Calculated properties

At the r2SCAN + a Boltzmann size-effect model level, hcp Pb (single-crystalline, (101̄0) top surface, I ∥ [1̄21̄0], specularity parameter p = 0 at all surfaces) (remark: the phonons aren't converged; the lattice has imaginary phonons at 295 K in one or more functionals) shows an electrical resistivity as a 5 nm thin film at 295 K of 38.4 μΩ cm, an electrical resistivity as a 10 nm thin film at 295 K of 32.6 μΩ cm and an electrical resistivity as a 20 nm thin film at 295 K of 29.9 μΩ cm.